DFT-PBEsol predicts that frankdicksonite (BaF$_{2}$) (+2.4% uniaxial strain along [001], other dimensions held) has an E$_{strained}$ − E$_{unstrained}$ of 2.590 meV per atom and an applied uniaxial stress (σ > 0 for tension) of 2.189 GPa.
PET-MAD-S 1.6 (machine-learned potential) predicts that TiMoN$_{2}$ [Imm2] (-1.6% biaxial strain in the (001) plane) has an E$_{strained}$ − E$_{unstrained}$ of 9.838 meV per atom and an average in-plane stress (tensile positive) of -10.14 GPa.
DFT-PBE gives GaAlN$_{2}$ [R-3m] (+1.6% uniaxial strain along [0001], other dimensions held) an E$_{strained}$ − E$_{unstrained}$ of 3.858 meV per atom and an applied uniaxial stress (σ > 0 for tension) of 8.696 GPa.
PET-OMat-S (machine-learned potential) predicts that Pb2SnS2Se [I4/mmm] (-0.75% biaxial strain in the (001) plane) has an E$_{strained}$ − E$_{unstrained}$ of 1.264 meV per atom and an average in-plane stress (tensile positive) of -1.007 GPa.
Vashishta (force field) predicts that ZB InP (-2.4% uniaxial strain along [111]) has an E$_{strained}$ − E$_{unstrained}$ of 4.248 meV per atom and an applied uniaxial stress (σ > 0 for tension) of -2.192 GPa.
MACE-MPA-0 (machine-learned potential) gives cubic CdSe [F-43m] (-0.8% biaxial strain in the (001) plane) an E$_{strained}$ − E$_{unstrained}$ of 0.401 meV per atom and an average in-plane stress (tensile positive) of -0.265 GPa.
SevenNet-0 (machine-learned potential) predicts that NiAs-type SnCu [P63/mmc] (-1% uniaxial strain along [0001]) has an E$_{strained}$ − E$_{unstrained}$ of 0.484 meV per atom and an applied uniaxial stress (σ > 0 for tension) of -0.814 GPa.
vdW-DF-cx predicts that half-Heusler ScNiSb [F-43m] (+2.25% biaxial strain in the (001) plane) has an E$_{strained}$ − E$_{unstrained}$ of 13.36 meV per atom and an average in-plane stress (tensile positive) of 4.885 GPa.
PBE+SOC gives fcc Ag (+4.5% shear strain between [001] and [110]) (remark: doubtful) an E$_{strained}$ − E$_{unstrained}$ of 3.189 meV per atom.
PBEsol+D3(BJ) predicts that Li$_{3}$As [P6$_{3}$/mmc] (+2% uniaxial strain along [0001]) has an E$_{strained}$ − E$_{unstrained}$ of 1.583 meV per atom and an applied uniaxial stress (σ > 0 for tension) of 2.063 GPa.
DFT-PBEsol gives MAX-phase Ti$_{2}$CGe (+0.75% uniaxial strain along [0001]) an E$_{strained}$ − E$_{unstrained}$ of 0.537 meV per atom and an applied uniaxial stress (σ > 0 for tension) of 1.876 GPa.
rSCAN predicts that zinc-blende AlP [F-43m] (+2% biaxial strain in the (001) plane) has an E$_{strained}$ − E$_{unstrained}$ of 6.877 meV per atom and an average in-plane stress (tensile positive) of 2.637 GPa.
PET-OMat-S (machine-learned potential) predicts that Zr$_{2}$Ag [I4/mmm] (+1.5% biaxial strain in the (001) plane, other dimensions held) has an E$_{strained}$ − E$_{unstrained}$ of 5.658 meV per atom and an average in-plane stress (tensile positive) of 2.752 GPa.
DFT (LDA) predicts that LiC [Immm] (+1.6% biaxial strain in the (001) plane) has an E$_{strained}$ − E$_{unstrained}$ of 1.692 meV per atom and an average in-plane stress (tensile positive) of 2.124 GPa.
AM05 gives sphalerite ZnSe (+1% biaxial strain in the (001) plane) an E$_{strained}$ − E$_{unstrained}$ of 1.007 meV per atom and an average in-plane stress (tensile positive) of 0.673 GPa.
PET-OMat-S (machine-learned potential) predicts that BN [F-43m] (+2.4% uniaxial strain along [110]) has an E$_{strained}$ − E$_{unstrained}$ of 8.088 meV per atom and an applied uniaxial stress (σ > 0 for tension) of 18.48 GPa.